r²SCAN run on Co3Fe2 (space group I4/mmm), Ni interstitial (Ni_i) (remark: with the framework broken) finished: interstitial nickel binding energy = -4.58 eV
r²SCAN run on ZnGa4As4S (space group R3m) finished: volume per atom = 22 Å3/atom
r2SCAN+U run on Cr8F48Mo7Ti (space group R-3) finished: B0 = 32 GPa
HSE run on GeHfSe3 (space group R-3) finished: theoretical minimum direct energy gap = 1.46 eV
r²SCAN run on CaIr4Lu (space group F-43m) finished: crystal density = 15.54 g cm⁻³, ΔE vs. competing phases = 16 meV atom⁻¹, cohesive energy = 6.52 eV atom⁻¹, electronic density of states at the Fermi level N(EF) = 0.83 per eV per atom
r²SCAN run on CrLi16S32Tl15Zn16 (space group P1) finished: volume per atom = 21 Å3/atom
HSE run on As2O6Pb (space group P-31m) finished: theoretical minimum direct energy gap = 4.22 eV
r²SCAN run on MgAgZn (space group Cmcm) finished: crystal density = 6.19 g cm⁻³, cohesive energy = 2.14 eV atom⁻¹, electronic density of states at the Fermi level N(EF) = 0.299 per eV per atom
r²SCAN run on B2Os5TaZr2 (space group P4/mbm) finished: E_f = -0.6 eV atom⁻¹
r2SCANh run on As8Cd7MoSb8Sn8 (space group P1) finished: theoretical bandgap energy = 0.3 eV
r²SCAN run on HfMnRe (space group Amm2) finished: net magnetization = 0.0 μB/atom
HSE run on InS3Si (space group R-3) finished: theoretical bandgap energy = 2.2 eV